Computed values

r2SCAN meta-GGA run on Sr2ScAsO6 [Fm-3m], interstitial H finished: binding energy (BE) of one additional H atom = -2.35 eV, effective volume of one added hydrogen atom = 13.8 Å^3, change in the cell's net magnetic moment due to a single hydrogen interstitial = 1 Bohr magnetons
r2SCAN meta-GGA run on V4Cd2C3 [No. 166], spin-unpolarized finished: ΔH_f = -0.44 eV per atom
r²SCAN+rVV10 run on BaSc2Ge2 [No. 139] finished: shear elastic modulus = 32 GPa, elastic modulus (E) = 71 GPa
DFT-LDA run on W5Si3 (pentatungsten trisilicide) [No. 129] finished: net spin moment = 0.00 μB/atom
a learned potential, on slabs that it relaxed and DFT didn't run on Na3CoPt2Sn3 [No. 189], face: (0 0 1) finished: area-weighted surface energy of the Wulff shape (MLIP-relaxed slabs, no DFT relaxation) = 0.71 J m-2, area fraction of the dominant facet family in the Wulff shape (MLIP-relaxed slabs, no DFT relaxation) = 64 %, Wulff shape flatness (MLIP-relaxed slabs, no DFT relaxation) = 1.19, equilibrium morphology elongation (slabs optimised with an ML potential, not with DFT) = 1, Wulff shape sphericity (MLIP-relaxed slabs, no DFT relaxation) = 0.94, {001} contribution to the surface area of the equilibrium crystal shape (ECS), from slabs optimized with an ML potential rather than DFT = 0.00 %
r2SCAN meta-GGA run on MgZrS3 [R-3] finished: clamped-ion permittivity ε_∞ computed with the r2SCAN functional = 7.21
r2SCAN meta-GGA run on Nb6Co3NiSi2 [No. 166] finished: net spin moment = 0.32 μB/atom
r2SCAN meta-GGA run on La2Bi4O9 [No. 1] finished: K_0 = 28 GPa